{"formula": "H at the coincidence interface of Al(111) with Ti-terminated TiN(111)", "case": "one solute atom per 0.90 nm², matched at 13:12 surface cells, rotated by 16.1°, TiN strained by -1.7% and -1.7%", "xc": "RPBE", "remark": "the same calculation in r2SCAN missed its lab check; an idealized interface, with no sites tried inside the TiN; the fracture surfaces are metastable; the conductor would break within itself first", "free-surface minus interface segregation energy per solute atom (Rice-Wang, negative = embrittling), with the solute on the TiN fracture surface [eV]": -1.37}
{"formula": "the aqueous cleavage of the Si-Cl bond of Si(OSiH3)(OH)2-Cl (a cluster model of SiO2 with leftover Cl) by HF2⁻", "case": "3 further explicit waters, etchant at 1 mol/L, associative path", "xc": "DLPNO-CCSD(T)/CBS//B3LYP-D4 plus ωB97M-V/SMD solvation", "remark": "this method missed its lab check", "ΔG(separated reactants → reactant complex) at 25 °C [kJ mol⁻¹]": 6.6, "Gibbs free energy of the first transition state (Si-F bond formation) relative to the separated reactants at 25 °C [kJ mol⁻¹]": 31.5, "ΔG(INT) vs. separated reactants (adduct, 25 °C) [kJ mol⁻¹]": 1.8, "ΔG of TS2 vs. separated reactants (Si–Cl cleavage, 25 °C) [kJ mol⁻¹]": 7.0, "G(product complex) − G(separated reactants) at 25 °C [kJ mol⁻¹]": -49.4}